Computed values

Task: estimate the r2SCAN meta-GGA result for Ni-substituting Zr at the [001] symmetric tilt Σ5 (210) grain boundary in CsCl-type NiAl (most favorable segregation site, 1 solute per 0.73 nm²) (remark: a lower, rearranged form isn't counted).
Answer: minimum Zr-Ni distance from the solute 2.47 Å, minimum Zr-Al distance from the solute 2.67 Å and atomic volume of the Zr solute (Voronoi) 14.5 Å^3